Calculated properties

We ran HSE on BaMg (space group Pmma) and found that its Poisson's ratio (Hill) is 0.189, its longitudinal sound velocity v_l (polycrystalline) is 3.209 km/s, its speed of sound (shear waves, polycrystal) is 1.988 km/s and its elastic-constant Debye temperature T_D is 187.1 K.